1. CuPt-type Ga2AsSb, using the Al2AsSb cell parameters: DFT (PBE) (remark: doubtful) electronic DOS in a window of about ±0.2 eV centered on the Fermi energy 0.031 states/eV per atom
2. NiAs-type PtSn: SCAN electronic DOS in a window of about ±0.2 eV centered on the Fermi energy 0.334 states/eV per atom, mean Fermi speed 10.52 10⁵ m/s
3. Co1 S1 (P4/nmm), using the FeS cell parameters: r2SCAN+rVV10 electronic DOS in a window of about ±0.2 eV centered on the Fermi energy 0.648 states/eV per atom, mean Fermi speed 3.748 10⁵ m/s, spin polarization P close to the Fermi level 44.55 %, maximum local spin moment 0.487 μ_B
4. NbW6 (Fmmm), -1% uniaxial strain along [001]: DFT (PBE) electronic DOS in a window of about ±0.2 eV centered on the Fermi energy 0.404 states/eV per atom, strain-induced change in total energy 1.835 meV per atom, uniaxial stress (tension positive) -3.500 GPa
5. Mn6IrFeN2 (Fm-3m): DFT (PBE) electronic DOS in a window of about ±0.2 eV centered on the Fermi energy 1.246 states/eV per atom, spin polarization P close to the Fermi level 11.04 %
6. In2GaAs2Sb (P3m1), +3.6% shear strain between [1-100] and [0001]: DFT (PBEsol) electronic DOS in a window of about ±0.2 eV centered on the Fermi energy 0.062 states/eV per atom, strain-induced change in total energy 2.565 meV per atom, shear stress σs 0.799 GPa
7. inverse Heusler Mn2CoGe (F-43m), -0.5% uniaxial strain along [001]: DFT (PBEsol) (remark: doubtful) electronic DOS in a window of about ±0.2 eV centered on the Fermi energy 0.835 states/eV per atom, mean Fermi speed 1.234 10⁵ m/s, spin polarization P close to the Fermi level 97.01 %, maximum local spin moment 2.647 μ_B, strain-induced change in total energy 0.106 meV per atom, uniaxial stress (tension positive) -0.618 GPa
8. Be2 Ge1 Li1 Si1 (P4/nmm), -1.5% (001) biaxial strain: DFT (PBEsol) (remark: doubtful) electronic DOS in a window of about ±0.2 eV centered on the Fermi energy 0.205 states/eV per atom
9. Cd1 Mg1 (Pm-3m): DFT (PBE) electronic DOS in a window of about ±0.2 eV centered on the Fermi energy 0.350 states/eV per atom, mean Fermi speed 13.05 10⁵ m/s
10. Ag2 Ni1 Pt1 Si4 (Pm), using the PtPd2NiSi4 cell parameters: DFT (PBE) electronic DOS in a window of about ±0.2 eV centered on the Fermi energy 0.378 states/eV per atom
11. MoPtSe4 (P-6m2): SCAN electronic DOS in a window of about ±0.2 eV centered on the Fermi energy 0.514 states/eV per atom
12. Br1 N1 Na1 Ti1 (R3m), -1.5% (0001) biaxial strain: AM05 electronic DOS in a window of about ±0.2 eV centered on the Fermi energy 0.434 states/eV per atom, mean Fermi speed 1.685 10⁵ m/s, spin polarization P close to the Fermi level 9.78 %, maximum local spin moment 0.724 μ_B, strain-induced change in total energy 4.671 meV per atom, average of the two in-plane principal stresses (tension taken as positive) -3.065 GPa
13. Nb1 O6 Sn1 Sr1 Ti1 (F-43m), +1.5% (001) biaxial strain: DFT (PBEsol) electronic DOS in a window of about ±0.2 eV centered on the Fermi energy 0.279 states/eV per atom
14. rock-salt TiN (Fm-3m): r2SCAN meta-GGA electronic DOS in a window of about ±0.2 eV centered on the Fermi energy 0.407 states/eV per atom, mean Fermi speed 7.295 10⁵ m/s, Hill-averaged shear modulus GH 199.2 GPa, VRH-averaged elastic modulus E 487.9 GPa, elastic constant C11 611.4 GPa, elastic constant C12 136.7 GPa [experimental value: shear modulus 173 GPa (Brillouin scattering), Young's modulus 440 GPa, C11 625 GPa (cubic), C12 171 GPa (cubic)]
15. In1 Nb1 S3, two-dimensional (2D) nanosheet: DFT (PBE) (remark: doubtful) electronic DOS in a window of about ±0.2 eV centered on the Fermi energy 0.368 states/eV per atom
16. As1 Ba2 Nb1 O6 (P4/mmm), using the Ba2SbNbO6 cell parameters: DFT (PBE) electronic DOS in a window of about ±0.2 eV centered on the Fermi energy 0.061 states/eV per atom
17. Au4 Pt1 (Immm): r2SCAN meta-GGA electronic DOS in a window of about ±0.2 eV centered on the Fermi energy 0.324 states/eV per atom
18. C3 Ge2 Si5 (R3m): r2SCAN meta-GGA (remark: doubtful: the k-mesh, or the interpolation on it, may be too coarse) electronic DOS in a window of about ±0.2 eV centered on the Fermi energy 0.195 states/eV per atom
19. Fe3 Ni3 Pt2 (P-4m2): DFT (PBE) electronic DOS in a window of about ±0.2 eV centered on the Fermi energy 0.959 states/eV per atom, spin polarization P close to the Fermi level -61.32 %, maximum local spin moment 2.890 μ_B
20. Al4 Cu1 Pt1 (I422): r2SCAN meta-GGA electronic DOS in a window of about ±0.2 eV centered on the Fermi energy 0.371 states/eV per atom
21. SnSi6C3 (Cm), at 3 GPa: DFT (PBEsol) electronic DOS in a window of about ±0.2 eV centered on the Fermi energy 0.211 states/eV per atom
22. S2 V1 (P63mc): DFT-LDA electronic DOS in a window of about ±0.2 eV centered on the Fermi energy 0.726 states/eV per atom
23. As1 Ge2 V1 (R3m): DFT-LDA electronic DOS in a window of about ±0.2 eV centered on the Fermi energy 0.656 states/eV per atom, mean Fermi speed 2.755 10⁵ m/s
24. PtSTe, sheet: WC electronic DOS in a window of about ±0.2 eV centered on the Fermi energy 1.159 states/eV per atom
25. Mn2NiAuSb2 (R3m): DFT (PBE) electronic DOS in a window of about ±0.2 eV centered on the Fermi energy 0.244 states/eV per atom, spin polarization P close to the Fermi level 47.00 %, maximum local spin moment 4.048 μ_B
26. hexagonal Ta2N (P-31m): PW91 electronic DOS in a window of about ±0.2 eV centered on the Fermi energy 0.347 states/eV per atom
27. OsTcO6 (P4/mmm), +1.5% uniaxial strain along [001]: DFT (PBE) electronic DOS in a window of about ±0.2 eV centered on the Fermi energy 0.304 states/eV per atom
28. IrPt3Si4 (Pm), on the lattice of IrNi3Si4: DFT (PBE) electronic DOS in a window of about ±0.2 eV centered on the Fermi energy 0.195 states/eV per atom
29. Mo1 N2 W1 (P-3m1), -1% (0001) biaxial strain: DFT (PBE) (remark: doubtful: the k-mesh, or the interpolation on it, may be too coarse) electronic DOS in a window of about ±0.2 eV centered on the Fermi energy 0.456 states/eV per atom
30. Fe1 Pd1 (R-3m), using the NiFe cell parameters: DFT (PBE) (remark: doubtful) electronic DOS in a window of about ±0.2 eV centered on the Fermi energy 0.694 states/eV per atom, spin polarization P close to the Fermi level -36.99 %
31. RuPt (P4/mmm), +1.6% biaxial strain in the (001) plane: r2SCAN meta-GGA electronic DOS in a window of about ±0.2 eV centered on the Fermi energy 1.363 states/eV per atom, mean Fermi speed 4.756 10⁵ m/s, average of the two in-plane principal stresses (tension taken as positive) 6.437 GPa
32. NbVS4 (P-6m2): MS2 electronic DOS in a window of about ±0.2 eV centered on the Fermi energy 0.449 states/eV per atom, spin polarization P close to the Fermi level -6.31 %, maximum local spin moment 0.902 μ_B